DFT results

## Sc5SbSe4 in Immm, wavelength: 555, thickness: 200
PBEsol, from the optical spectrum results
plasma energy of the free electrons: 4.70 eV